Computed values

| Compound | System | Method | Remark | Result |
|---|---|---|---|---|
| 4H-silicon carbide | pair made of the H interstitial and a Si-on-C antisite (H_i–Si_C), C site with quasi-cubic stacking, spin magnetic moments of 0 μB in the +1 charge state and 1 μB in the 0 charge state, with the 0 state in a metastable atomic configuration | HSE | one charge is never the lowest (negative U) | configuration coordinate displacement ΔQ for the +1/0 transition 0.95 amu^½ Å; max. atomic displacement, +1/0 0.34 Å |
| on Ir(211), the step Ir(cyclo-CCHCHCHCH)(CH2CHCHCH2)(a) → Ir(CH2CHCHCH2)(a) + cyclo-CCHCHCHCH(a) | - | harmonic transition-state theory on rev-vdW-DF2 | this method missed its lab check on barriers; an adsorbate's ring lies on the surface, and has nearly left its metal | log10(k_1/s⁻¹), forward step, T = 200 °C -1.8; log10(k_1/s⁻¹), forward step, T = 300 °C 0.9; log10(k_1/s⁻¹), forward step, T = 400 °C 2.8 |
| HfF4(100) | reaction Hf* + F* + NH3(g) → Hf(NH2)* + HF(g) at a top Hf atom (originally bonded to 6 F), 1.52 nm² cell | r2SCAN+rVV10 | not checked against measurements | reaction energy for uptake of the ligand 0.76 eV |
| amorphous ternary oxide containing indium and gallium in a mole ratio of 1 to 1 | O atom (bonded to 2 In and 1 Ga; 3.95 Å from the defect) at an O vacancy holding one H (charge -1; as H on metal; the missing O was bonded to 2 In and 2 Ga; nearest metals Ga at 1.9 Å, In at 2.1 Å, In at 2.2 Å, Ga at 2.3 Å and Ga at 3.6 Å) | HSE06 on r2SCAN geometries | such values missed their lab check; a learned potential made the glass; metals trap two of the electrons, and in HSE06 such forms are almost never as stable as charge +1 | C_Q (e²qQ/h) of ¹⁷O 3.57 MHz |